Computed values

Crystal & Space group & Method & Debye temperature (Θ$_D$) [K] & experiment \\
\hline
Nb & Im-3m & SCAN & 152 & Debye temperature 275 K (bcc, 298 K) \\